## orthorhombic MnNiF4 in Cmmm, neutral manganese-site vacancy, 24-atom supercell, referenced to the pure elements
revPBE results
remark: doubtful: it includes the strain energy of another functional's geometry
E_form: 3.5 eV

## tetragonal barium iron arsenide, neutral barium-site vacancy, 25-atom supercell, referenced to the pure elements
DFT (PBEsol) results
remark: doubtful: it includes the strain energy of another functional's geometry
E_form: 3.0 eV

## trigonal In3GaSe4 in P3m1, neutral gallium-site vacancy (site 2 of 2), 48-atom supercell, referenced to the pure elements
DFT (LDA) results
remark: doubtful: it includes the strain energy of another functional's geometry
E_form: 2.1 eV

## tetragonal HfPd2 in I4/mmm, neutral palladium-site vacancy, (001) biaxial strain ε = +2.4%, 27-atom cell, Pd-rich limit
revPBE results
remark: doubtful: it includes the strain energy of another functional's geometry
E_form: 2.1 eV

## monoclinic MgCdZn4O6 in Cm, neutral antisite cadmium on the zinc sublattice (site 2 of 4), 36-atom supercell, referenced to the pure elements
MACE-MPA-0 (machine-learned potential) results
E_form: 1.0 eV

## monoclinic Cs2Ge2Br3I3 in Cm, neutral native bromine interstitial, 30-atom supercell, referenced to the pure elements
PET-OMat-S (machine-learned potential) results
E_form: 0.1 eV

## TiTaCN in R3m, neutral Ti vacancy, 28-atom cell, from the pure elements
DFT (PBE) results
remark: doubtful: it includes the strain energy of another functional's geometry
E_form: 3.9 eV

## Pb2Si3C5 in C2, neutral Pb interstitial, 30-atom cell, from the pure elements
AM05 results
remark: doubtful: it includes the strain energy of another functional's geometry
E_form: 8.1 eV

## Cu2GaAlSe4 in I-4, neutral Al vacancy, 40-atom cell, from the pure elements
DFT (r2SCAN) results
E_form: 3.4 eV

## trigonal GeSi3 in P3m1, neutral silicon-site vacancy (site 4 of 9), silicon-rich, 48 atoms/cell
SevenNet-l3i5 (machine-learned potential) results
E_form: 1.7 eV

## In2SeS in R3m, neutral Se-on-S antisite, 28-atom cell, from the pure elements
optB88-vdW results
remark: doubtful: it includes the strain energy of another functional's geometry
E_form: 0.4 eV

## rhombohedral gallium monophosphide (GaP) in R-3m, neutral hydrogen in an interstitial position, gallium-rich, 28 atoms/cell
DFT (r2SCAN) results
remark: doubtful: it includes the strain energy of another functional's geometry
E_form: 1.4 eV

## half-Heusler ScPdSb in F-43m, neutral Cu interstitial, 24-atom cell, from the pure elements
DFT (PBEsol) results
E_form: 1.2 eV

## In5PAs4 in Cm, neutral As vacancy (site 3 of 4), 30-atom cell, from the pure elements
PET-OMat-S (machine-learned potential) results
E_form: 2.1 eV

## orthorhombic Hg4STe3 in Pmm2, neutral antisite tellurium on the sulfur sublattice, 32-atom supercell, referenced to the pure elements
PET-OMAD-S (machine-learned potential) results
E_form: 0.0 eV

## trigonal HfWN2 in P3, neutral tungsten-site vacancy (site 3 of 3), 36-atom supercell, referenced to the pure elements
SevenNet-l3i5 (machine-learned potential) results
E_form: 0.5 eV

## trigonal In2AlSb3 in P3m1, neutral antimony-site vacancy (next to 1 Al and 3 In), 24-atom supercell, referenced to the pure elements
r²SCAN+D4 results
remark: doubtful: it includes the strain energy of another functional's geometry
E_form: 2.7 eV

## orthorhombic Ge5Si3 in Pmm2, neutral germanium-site vacancy (next to 1 Ge and 3 Si), silicon-rich, 32 atoms/cell
DFT (r2SCAN) results
E_form: 3.9 eV

## hexagonal SiGe in P63/mmc, neutral germanium-site vacancy, germanium-rich, 32 atoms/cell
DFT (r2SCAN) results
remark: doubtful: it includes the strain energy of another functional's geometry
E_form: 3.5 eV

## trigonal TiTaNbC3 in P3m1, neutral titanium-site vacancy, 24-atom supercell, referenced to the pure elements
SevenNet-l3i5 (machine-learned potential) results
E_form: 6.3 eV

## Sr2PdO3 in Immm, neutral Sr interstitial, 30-atom cell, from the pure elements
DFT (LDA) results
remark: doubtful: it includes the strain energy of another functional's geometry
E_form: 0.6 eV

## anatase IrO2 in I41/amd, neutral N interstitial, 30-atom cell, O-rich
DFT (PBEsol) results
E_form: 1.8 eV

## rock-salt lanthanum monoantimonide in Fm-3m, neutral antimony-site vacancy, antimony-rich, 32 atoms/cell
DFT (LDA) results
remark: doubtful: it includes the strain energy of another functional's geometry
E_form: 3.2 eV

## monoclinic GeSiN2O in Cm, neutral oxygen-site vacancy, (001) biaxial strain ε = -1.5% (indexed on the ordered crystal's axes), 35 atoms per cell, elemental reference states
DFT (PBE) results
E_form: 3.9 eV

## tetragonal Pt2GeSi in P4mm, neutral antisite germanium on the platinum sublattice (next to 4 Ge and 2 Si), 32-atom supercell, referenced to the pure elements
MACE-MPA-0 (machine-learned potential) results
E_form: 2.4 eV

## orthorhombic GeSi7 in Amm2, neutral lithium in an interstitial position, silicon-rich, 32 atoms/cell
DFT (PBEsol) results
E_form: 0.1 eV

## TaNbAl6 in Cmmm, neutral Ta-on-Al antisite (site 2 of 3), 32-atom cell, from the pure elements
DFT (r2SCAN) results
E_form: 1.8 eV

## trigonal SrGa2H2 in P-3m1, neutral gallium-site vacancy, 40-atom supercell, referenced to the pure elements
DFT (PBEsol) results
remark: doubtful
E_form: 2.3 eV

## trigonal WRuSi in P31m, neutral tungsten-site vacancy, 27-atom supercell, referenced to the pure elements
SCAN results
remark: doubtful: it includes the strain energy of another functional's geometry
E_form: 1.2 eV

## In3AlPAs3 in P3m1, neutral In vacancy (site 1 of 3), 32-atom cell, from the pure elements
LAK results
remark: doubtful: it includes the strain energy of another functional's geometry
E_form: 3.3 eV

## cubic LiAlCo4Se8 in F-43m, neutral selenium-site vacancy (next to 1 Al and 3 Co), 28-atom supercell, referenced to the pure elements
DFT (PBEsol) results
E_form: 2.8 eV

## monoclinic Ga6P5As in Cm, neutral gallium-site vacancy (site 6 of 6), 36-atom supercell, referenced to the pure elements
DFT (PBE) results
E_form: 2.8 eV